First-principles data

Within PBE, BaPbZr2O6 (space group P4/mmm, tetragonal) (remark: doubtful) is found to have a directional harmonic mean hole mass ⟨1/mh*⟩⁻¹ of 1.681 mₑ.
Within BLYP, ordered Zn0.5Cd0.5In2O4 (space group F-43m, cubic) (remark: doubtful) is found to have a directional harmonic mean hole mass ⟨1/mh*⟩⁻¹ of 4.044 mₑ.
Within rev-vdW-DF2, ordered W0.5Mo0.5O3 (space group Pmn2_1, orthorhombic) is found to have a directional harmonic mean hole mass ⟨1/mh*⟩⁻¹ of 1.874 mₑ.
Within r²SCAN, InGaAl3Sb5 (space group Cm) is found to have a directional harmonic mean hole mass ⟨1/mh*⟩⁻¹ of 0.159 mₑ and an alloy formation enthalpy from the Imm2 parent compounds Ga2Al3Sb5 and In2Al3Sb5 of 1.987 meV atom⁻¹.